Computed values

* In1 Ni2 O6 Sb1 (space group R3, no. 146): r2SCAN+U bulk modulus K 186 GPa
* Au2 Pd3 Ti1 (space group Cmmm, no. 65): r²SCAN bulk modulus K 177 GPa
* Cu1 Mn3 O16 P4 (space group Pm, no. 6): r2SCAN+U bulk modulus K 64 GPa
* Si1 Ta1 Zr1 (space group I4/mmm, no. 139): r²SCAN bulk modulus K 162 GPa
* Cl1 O4 Tm1 W1 (space group P-1, no. 2): r²SCAN bulk modulus K 74 GPa
* Ta3MoSeS7 (space group R3m): r2SCAN+rVV10 bulk modulus K 54 GPa
* As2 Bi1 O8 Y1 (space group I-4m2, no. 119): r²SCAN bulk modulus K 130 GPa
* La2Ag2GeSi (space group P3m1): r²SCAN bulk modulus K 77 GPa
* Mn2 Pd1 S4 (space group Fd-3m, no. 227): r²SCAN bulk modulus K 81 GPa
* Eu2 O11 Te4 (space group C2/c, no. 15): r²SCAN bulk modulus K 53 GPa
* LaGeSbO6 (space group P312): r²SCAN bulk modulus K 154 GPa
* Al3 Zn4 (space group P-1, no. 2): r²SCAN bulk modulus K 89 GPa